DFT results

compound  symmetry  case  experiment  theory  remark  result
hexagonal Rh2Os3V  P-62m, #189  -  -  r2SCAN  -  average volume per atom 13.7 Å3/atom
tetragonal CaLi2GeO4  I-42m, #121  -  -  r2SCAN  -  theoretical density 3.65 g/cm^3
rhombohedral Hg6CaCl8  R-3, #148  -  -  r2SCAN+rVV10  -  theoretical density 5.18 g/cm^3; ΔE vs. competing phases 138 meV atom⁻¹; E_coh 2.16 eV atom⁻¹
orthorhombic TlZnMoO5H  Pna21, #33  -  -  r2SCAN+rVV10  -  ΔHf -1.65 eV atom⁻¹
rhombohedral BiSnKAs2  R3m, #160  -  -  HSE06  -  computed min. direct gap 0.87 eV
LuAgSe2  P-3m1  -  -  r2SCAN+rVV10  -  frequency of the lowest-lying optic mode at the zone centre 45 cm^-1; highest zone-centre vibrational frequency including the LO shift 201 cm^-1
Nd2Ti2O7  P21  -  Nd2Ti2O7 (P21/m): density 5850 kg/m³, or 5.85 g/cm³  r2SCAN  -  theoretical density 6.04 g/cm^3; ΔE vs. competing phases -31 meV atom⁻¹
LiAsO2  P21  -  -  r2SCAN, of the electrons alone, at long wavelengths  -  index of refraction (n) 1.796; n_max − n_min 0.187
rhombohedral ScCuO2  -  -  -  r2SCAN  -  ε_elec from r2SCAN 5.51
K4MgZnO4  I222  -  -  GW (G₀W₀@r2SCAN)  -  computed bandgap 5.02 eV
orthorhombic NaIO3  Pnma, #62  temperature: 300  -  Boltzmann equation in r2SCAN  -  mean phonon thermal conductivity at room temperature calculated with the r2SCAN functional 1.56 W/m·K; lattice contribution to the thermal conductivity along the least conducting axis at room temperature, calculated by solving the BTE with the r²SCAN functional 1.48 W/m·K; anisotropy factor κ_lat(max)/κ_lat(min) at room temperature from the BTE with the r2SCAN meta-GGA 1.16; r2SCAN Boltzmann-equation mean phonon linewidth relative to frequency at room temperature 4.0 %; fraction of the phonon thermal conductivity carried by interband tunneling at room temperature (r2SCAN BTE) 20 %
RbBaBeF5  P3m1  -  -  r2SCAN  -  ΔHf -3.62 eV atom⁻¹
rhombohedral Li5Si2  R-3m, #166  -  -  r2SCAN+rVV10  -  charge-current spin polarization Pj (majority spin positive) 0.0 %; square root of the Fermi-surface average of v_F² 8.78 10⁵ m/s; ωp,min over all directions 4.12 eV; ρλ product 21.6 10⁻¹⁶ Ω m²; minimum ρλ over the transport axes 20.4 10⁻¹⁶ Ω m²; worst-axis ρλ product 24.4 10⁻¹⁶ Ω m²
triclinic VO2F  P1, #1  -  -  r2SCAN  -  net magnetic moment μ 0.00 μB per atom
tetragonal Cu2YbSi2  I4/mmm, #139  -  -  r2SCAN  -  unscreened plasma frequency ωp from the r²SCAN functional 4.73 eV; 300 K resistivity of 8-nm-wide square nanowires calculated with the r²SCAN functional 18.0 uOhm cm; phonon-limited resistivity at 77 K from the Ziman formula (r2SCAN) 1.16 uOhm cm; temperature coefficient of the phonon-limited resistivity at room temperature in r2SCAN 0.39 % per K; Drude relaxation time at room temperature (r2SCAN) 26.1 fs; resistivity ratio of the least conductive to the most conductive direction at the r2SCAN level 1.24
RbNbBr3Cl3  R3  -  -  HSE06  -  computed bandgap 2.63 eV
cubic AlCdLi2  F-43m, #216  -  -  PBEsol  -  average volume per atom 16.5 Å3/atom
trigonal Ge2Sb2Te5  P3m1, #156  -  -  r2SCAN+D4  -  minimum splitting between the top two valence bands near the VBM 0.64 eV; mh* along the lightest direction 0.11 m0; effective hole mass mh* along the direction of largest mass 3.43 m0; splitting between the top two valence bands at the VBM 0.99 eV; conduction-band complexity factor 16.6
rhombohedral CuLiSb  R-3m, #166  -  -  r2SCAN, for the best-conducting or the mean polarisation  -  lowest plasmon energy for the most conductive or the average polarisation 2.61 eV
monoclinic AuAgBr2  C2/m, #12  -  -  r2SCAN  -  effective mass of electrons 0.54 m0
tetragonal HgMg2Ca2  I4/mmm, #139  -  -  r2SCAN, for the best-conducting or the mean polarisation  -  lowest plasmon energy for the most conductive or the average polarisation 8.56 eV
tetragonal Ti2Nd2O5Se2  I4/mmm, #139  -  -  a learned potential, harmonic, on a structure that the potential relaxed and DFT didn't  -  minimum optical mode frequency at Γ from a machine-learning force field (MLFF, imaginary modes negative) 57 cm^-1; highest Γ-point phonon frequency without LO-TO splitting (machine-learning potential) 838 cm^-1; minimum phonon frequency over cell-doubling q-points with a machine-learned interatomic potential (negative values denote imaginary frequencies) 33 cm^-1; MLIP minimum phonon frequency ω_min (negative if imaginary, otherwise 0) 0 cm^-1; highest phonon wavenumber calculated with a machine-learning force field 933 cm^-1; ⟨ωph⟩ (ML potential) 286 cm^-1
PbScO2F  P4mm  -  -  HSE06  -  computed min. direct gap 3.85 eV
monoclinic TiNaF5  C2/c, #15  -  -  r2SCAN  -  ΔHf -3.52 eV atom⁻¹
monoclinic LaTl2I5  P21/m, #11  -  -  r2SCAN+rVV10  -  electron density-of-states effective mass 4.66 m0; smallest principal value of the conduction-band effective mass tensor 4.00 m0; energy of the next band above the CBM at the same k-point, relative to the CBM 0.15 eV; hole density-of-states effective mass 1.62 m0; mh* along the lightest direction 0.33 m0; splitting between the top two valence bands at the VBM 0.20 eV
Tm3ScTe6  C2/m  -  -  PBE0  4f moments left out  net magnetic moment μ 0.00 μB per atom
Zr5Ge3B  C2/m  -  -  r2SCAN  -  ΔHf -0.75 eV atom⁻¹
tetragonal WCu5PS8  P-4m2, #115  -  -  r2SCAN  -  net magnetic moment μ 0.00 μB per atom
orthorhombic NaTe3  Cmcm, #63  -  -  r2SCAN+rVV10  -  net magnetic moment μ 0.00 μB per atom
tetragonal PbCs2ClF3  I4mm, #107  -  -  PBEsol  -  theoretical density 4.73 g/cm^3
tetragonal In2ZnLi2  I41/amd, #141  -  -  r2SCAN  -  net magnetic moment μ 0.00 μB per atom
triclinic V2Pb3O8  P-1, #2  -  -  r2SCAN  -  net magnetic moment μ 0.00 μB per atom